* POCl3 (space group Pmn21): GW (G0W0@HSE06) calculated band gap 8.91 eV
* Pb₂HgSSe₂ (space group Cmc2₁): SCAN0 calculated band gap 2.09 eV
* TiIr (space group P4/mmm), [001], [100] shear strain component = +1.8%: HSE calculated band gap 0.00 eV; vs measured: unstrained TiIr (phase not stated): band gap 0 eV (a metal, no gap)
* δ-Al₃Ni₂ (space group P3̄m1): AM05 calculated band gap 0.00 eV
* Sn₃PtS₇Te (space group R3m), +3% strain along [0001], no Poisson relaxation: SCAN calculated band gap 0.74 eV
* AgCu2AsSO3 (space group Cm): r²SCAN (remark: doubtful: the gap is so narrow that the bands may be crossed or inverted) calculated band gap 0.12 eV
* NiAs-type TiTe (space group P6₃/mmc), under an applied pressure of 1.5 GPa: r2SCAN+D3(BJ)-ATM calculated band gap 0.00 eV
* Ti₂P₂O₉ (space group P2₁/c), +1.6% strain along [010], no Poisson relaxation: HSE calculated band gap 4.71 eV
* Mg₂Cd₈S₆TeSe₃ (space group Pm), under an applied pressure of 4 GPa: r²SCAN calculated band gap 1.35 eV
* Rb₃ClBr₂ (space group P3̄m1): HSEsol+SOC calculated band gap 5.34 eV
* Rb₂GeH₅F (space group I4mm), in the Rb₂SiH₅F lattice: DFT-LDA calculated band gap 1.55 eV
* WSiC₂ (space group R3m): GGA-PBEsol calculated band gap 0.00 eV
* In₂ScAl₅N₈ (space group Cm): evGW0@r2SCAN calculated band gap 3.44 eV
* Sc₆N (space group P3̄1m): MS2 calculated band gap 0.00 eV
* Ga₂Al₂NP₃ (space group P3m1), uniaxial strain ∥ [0001]: +1.5%: HSE calculated band gap 0.76 eV
* HfNbMnFe (space group F-43m): HSE calculated band gap 0.00 eV
* C₄HN₅ (space group P2₁/c), uniaxial strain ∥ [100]: +0.5%: evGW0@r2SCAN calculated band gap 7.21 eV
* Bi₄As₄Se₈TeS₃ (space group Pm): HSE06+D3(BJ) calculated band gap 0.60 eV
* CdMn₂O₄ (space group Imma): HSE03 calculated band gap 1.39 eV
* ZnTl3AsSe4 (space group P1): HSEsol calculated band gap 0.67 eV
* Mo₃Ru₂Cu₃ (space group R32): GGA-PBEsol calculated band gap 0.00 eV
* Sn₃HfS₃Se₅ (space group P3m1), +2% biaxial strain in (0001), no Poisson relaxation: HLE17 calculated band gap 1.12 eV
* CeLaCd₃Pb₃ (space group P4̄m2), (100) in-plane biaxial strain of -2.4%: GGA-PBEsol calculated band gap 0.00 eV
* Zr2HfWN4 (space group C2/m): HSE calculated band gap 0.00 eV